1. CoPtNiSi3 (space group R3m), (11-20) surface, 3.7 Å film: r²SCAN (remark: doubtful: the cells may differ in a second way, such as a distortion that only some of them made, so their differences needn't come from the stated change) work function 4.86 eV
2. VTi2Hf2Se10, arsenic-on-selenium substitution (next to 1 Hf and 2 Ti) in a sheet, 5% As: LDA (remark: doubtful: the cells may differ in a second way, such as a distortion that only some of them made, so their differences needn't come from the stated change) spin polarisation near the Fermi level 5.36 %, net spin moment of the cell 0.425 μB, largest spin moment on one atom 0.360 μB
3. Cu7Ni2 (space group P-31m, no. 162), (10-10) slab, 11.2 Å film: LDA density of states within about 0.2 eV of the Fermi level 0.660 states/eV per atom
4. Ag4Au (space group I4/m, no. 87): r²SCAN volume 17.4 Å³ per atom
5. CuPt4 (space group I4/m, no. 87), (110) slab, 12.9 Å film: PBEsol density of states within about 0.2 eV of the Fermi level 1.370 states/eV per atom
6. AgSbF4 (space group P4/mmm, no. 123): PET-MAD-S 1.6 (machine-learned potential) shear modulus (Hill average) 31.55 GPa, Young's modulus (Hill average) 84.30 GPa, elastic constant C11 156.5 GPa, elastic constant C12 67.49 GPa, elastic constant C13 54.01 GPa, elastic constant C33 117.7 GPa
7. ordered Cd0.75Hg0.25S (space group P-43m, no. 215), gallium-on-mercury substitution, 1 in 4: PBEsol (remark: doubtful) substitution energy -0.50 eV
8. MgLa2CBi (space group P4/mmm): r²SCAN lattice constant a 5.343 Å, lattice constant c 4.465 Å
9. In5Ge (space group Cmmm): r²SCAN formation energy 0.11 eV per atom
10. Ga4V2Mg (space group I4/mmm, no. 139), neutral magnesium vacancy defect, 28-atom cell: PBEsol density of states within about 0.4 eV of the Fermi level 0.595 states/eV per atom
11. Co5CuGa4 (space group P4/mmm), (110) surface, 8.0 Å film: HSE12s theoretical band gap 0.00 eV
12. Al6Ag (space group I4/mmm, no. 139): PBEsol lowest optical phonon at the zone centre (negative if imaginary) 55.62 cm⁻¹